Simulation summary

Compound  Space group  Functional  Remark  Energy of formation [eV per atom]  measured
ordered K0.5Rb0.5TaO3  C2/m, #12  SevenNet-l3i5 (machine-learned potential)  -  -2.64  -
ordered PbHf0.5Zr0.5O3  R3m, #160  PBEsol  -  -2.60  -
ThGeTe  I4/mmm, #139  SevenNet-l3i5 (machine-learned potential)  -  -1.01  -
β-gallia  C2/m, #12  PBE  doubtful: it includes the strain energy of another functional's geometry  -1.73  formation enthalpy = -1083.5 kJ/mol (298 K)